Compound, Case, Theory, Remark, Surface segregation energy of a substitutional solute from bulk CoSi2 onto the CoSi2 fracture surface (< 0 when bound) [eV]
substitutional S on the Si site at the Si-terminated CoSi2(111)/Ti(0001) coincidence interface, "one solute atom per 0.86 nm², matched at 7:12 surface cells, rotated by 10.9°, Ti strained by -2.2% and -2.2%", DFT (r2SCAN), "not checked against measurements; an idealized interface, with no sites tried inside the Ti; the partner has distorted; the fracture surfaces are metastable; the host has moments that may be an artifact; the interface was relaxed in a higher electronic state; the conductor would break within itself first", -2.00